Simulation summary

PBEsol on r2SCAN geometries run on added In atom in a-TiSi, atom relaxed after insertion at the largest voids, unweighted mean over sites (remark: not checked against measurements; a learned potential made the glass) finished: solution energy with bulk indium as the reference state = 1.46 eV
optB86b-vdW on r2SCAN geometries run on niobium nitride (Nb₄N₃) (I4/mmm, no. 139), substitutional Bi on the N site, most favorable crystallographically distinct site (remark: not checked against measurements) finished: Bi impurity formation energy, referenced to bulk Bi and N₂ = 11.03 eV
PBEsol on r2SCAN geometries run on Zr (P6₃/mmc, no. 194), La on a lattice site (remark: not checked against measurements) finished: E_sol(La) vs. bulk La = 0.68 eV
RPBE on r2SCAN geometries run on tantalum nitride (Ta₄N₅) (I4/m, no. 87), Ga interstitial (remark: not checked against measurements) finished: E_sol(Ga) vs. bulk Ga = 3.39 eV
r2SCAN meta-GGA run on Pt-Al compound PtAl₂ (Fm3̄m, no. 225), substitutional vanadium on the Al site, chemical potentials bounded by the elemental phases or spontaneous vacancy formation, competing compounds not considered (remark: not checked against measurements) finished: solution energy of V under Pt-rich conditions, relative to bulk V = -0.12 eV, solution energy of V under Al-rich conditions, relative to bulk V = 1.33 eV
r2SCAN meta-GGA run on molybdenum nitride (MoN) (Pnma, no. 62), substitutional Au on the N site (remark: not checked against measurements; the perfect host can distort, which makes this less sure) finished: Au impurity formation energy, referenced to bulk Au and N₂ = 7.51 eV
r2SCAN+rVV10 run on a-InGaZnO₄, one N2 molecule, most favorable site in one cell, center to nearest glass atom 2.47 Å before insertion, shortest contact after insertion 2.47 Å for N–Zn (remark: not checked against measurements; a learned potential made the glass) finished: energy of solution from the gas phase (negative if energetically favourable) = 0.39 eV, solution-energy zero-point correction ΔE_ZPE = 0.06 eV
optB86b-vdW on r2SCAN geometries run on iridium silicide (IrSi) (Pnma, no. 62), substitutional Ti on the Ir site, chemical potentials bounded by the elemental phases or spontaneous vacancy formation, competing compounds not considered (remark: not checked against measurements) finished: solution energy of Ti under Ir-rich conditions, relative to bulk Ti = -0.14 eV, solution energy of Ti under Si-rich conditions, relative to bulk Ti = -1.43 eV
HSE06 on r2SCAN geometries run on added Mo atom in a-Ge₂As₃Se₅, net charge +2, Fermi energy at midgap, cell average over ground-state sites (remark: not checked against measurements; a learned potential made the glass; the guest binds to a flaw of the glass in some cells) finished: formation energy with μ_Mo set to the energy of an isolated Mo atom = -4.01 eV
PBE0-D3(BJ) on r2SCAN+rVV10 geometries run on a-TiSi₂O₆, one NO molecule, most favorable site in one cell, center to nearest glass atom 2.49 Å before insertion, shortest contact after insertion 2.73 Å for N–Ti (remark: not checked against measurements; a learned potential made the glass; bonds of the glass change; the search can miss sites where the gas takes an electron or reacts; counted from a lower form of the glass) finished: energy of solution from the gas phase (negative if energetically favourable) = -0.23 eV
HSE06 on r2SCAN geometries run on an extra Pt atom in fluorosilicate glass (SiOF) with 7% F, charge -1, Fermi level at mid-gap, mean over cells' lowest sites (remark: not checked against measurements; the glass is a bond-switching model) finished: formation energy with μ_Pt set to the energy of an isolated Pt atom = 0.72 eV
r2SCAN+rVV10 on r2SCAN geometries run on an extra Tl atom in porous organosilicate glass (SiCOH) with two methyl groups to three Si, charge 0, mean over cells' lowest sites (remark: not checked against measurements; the glass is a bond-switching model) finished: solution energy with bulk thallium as the reference state = 1.67 eV, formation energy with μ_Tl set to the energy of an isolated Tl atom = -0.68 eV
optB86b-vdW on r2SCAN geometries run on titanium silicide (TiSi) (Pnma, no. 62), substitutional Hf on the Ti site (remark: not checked against measurements) finished: Hf impurity formation energy, referenced to bulk Hf and bulk Ti = 0.10 eV
RPBE on r2SCAN geometries run on added Li atom in a-Ru₈₀P₂₀, atom relaxed after insertion at the largest voids, unweighted mean over sites (remark: not checked against measurements; a learned potential made the glass) finished: solution energy with bulk lithium as the reference state = -0.05 eV, solution energy at the saddle point of the lowest-barrier hop, relative to bulk Li = 1.12 eV
optB86b-vdW on r2SCAN geometries run on zirconium boride (ZrB₂) (P6/mmm, no. 191), substitutional Ta on the Zr site, chemical potentials bounded by the elemental phases or spontaneous vacancy formation, competing compounds not considered (remark: not checked against measurements; may not be converged with the cell's size) finished: solution energy of Ta under Zr-rich conditions, relative to bulk Ta = 0.98 eV, solution energy of Ta under B-rich conditions, relative to bulk Ta = -2.18 eV
optB86b-vdW on r2SCAN geometries run on Hf (P6₃/mmc, no. 194), La on a lattice site (remark: not checked against measurements) finished: E_sol(La) vs. bulk La = 1.02 eV
r2SCAN+rVV10 on rescaled r2SCAN geometries run on vanadium nitride (VN) (P6̄m2, no. 187), V_N–Cl complex, Cl coordinated by 6 V and 8 N, vacancy formation energy included, Cl referenced to Cl₂ gas and removed N to elemental N (remark: not checked against measurements) finished: solution energy E_sol excluding zero-point energy = 4.19 eV, solution energy with zero-point vibrational energy (ZPVE) evaluated at the r2SCAN level = 4.26 eV
RPBE on r2SCAN geometries run on nickel silicide (Ni₂Si) (Pnma, no. 62), substitutional Mn on the Ni site, lowest-energy inequivalent site, rich limits bounded by the elemental phases or spontaneous vacancy formation, competing compounds not considered (remark: not checked against measurements) finished: solution energy of Mn under Ni-rich conditions, relative to bulk Mn = 0.58 eV, solution energy of Mn under Si-rich conditions, relative to bulk Mn = -0.19 eV
RPBE on r2SCAN geometries run on Mo3Si (Pm-3n), Y on Mo's site, rich limits set by the pure elements or spontaneous vacancies, ignoring other compounds (remark: not checked against measurements) finished: solution energy of Y under Mo-rich conditions, relative to bulk Y = 1.72 eV, solution energy of Y under Si-rich conditions, relative to bulk Y = 1.31 eV
RPBE on rescaled r2SCAN geometries run on titanium nitride (Ti₂N) (P4₂/mnm, no. 136), V_N–I complex, I with 8 Ti and 3 N neighbours, host Ti off its lattice sites, vacancy formation included, μ_I from I2 gas, μ_N from elemental N (remark: not checked against measurements) finished: solution energy E_sol excluding zero-point energy = 9.51 eV, solution energy with zero-point vibrational energy (ZPVE) evaluated at the r2SCAN level = 9.54 eV
r2SCAN meta-GGA run on TaSi2 (P6222), Sn on Si's site, rich limits set by the pure elements or spontaneous vacancies, ignoring other compounds (remark: not checked against measurements) finished: solution energy of Sn under Ta-rich conditions, relative to bulk Sn = 1.03 eV, solution energy of Sn under Si-rich conditions, relative to bulk Sn = 1.72 eV
r2SCAN+rVV10 on rescaled r2SCAN geometries run on Rh-Al compound RhAl (Pm3̄m, no. 221), V_Rh–I complex, I coordinated by 8 Al and 6 Rh, vacancy formation energy included, I referenced to I2 gas and removed Rh to elemental Rh (remark: not checked against measurements) finished: solution energy E_sol excluding zero-point energy = 7.89 eV, solution energy with zero-point vibrational energy (ZPVE) evaluated at the r2SCAN level = 7.90 eV
RPBE on rescaled r2SCAN geometries run on nickel silicide (NiSi) (Pnma, no. 62), V_Si–I complex, I neighbouring 6 Ni and 3 Si, vacancy creation included, I from HI precursor giving off H₂, Si removed to its elemental phase (remark: not checked against measurements) finished: solution energy E_sol excluding zero-point energy = 4.17 eV, solution energy with zero-point vibrational energy (ZPVE) evaluated at the r2SCAN level = 4.19 eV
RPBE on r2SCAN geometries run on added Zn atom in a-Ru₃₇Ta₃₇N₂₆, atom relaxed after insertion at the largest voids, unweighted mean over sites (remark: not checked against measurements; a learned potential made the glass) finished: solution energy with bulk zinc as the reference state = 1.16 eV